Simulation summary

r²SCAN+rVV10 run on cubic TiN (100) on cubic CoSi (100) finished: work of separation = 2.71 J/m², shortest distance across = 1.92 Å, contact potential = -1.72 eV
r²SCAN+rVV10 with HSE06 band edges run on cubic BaO (100)/orthorhombic GeSe (100) finished: valence offset (film less substrate) = -0.704 eV, conduction offset (film less substrate) = 1.19 eV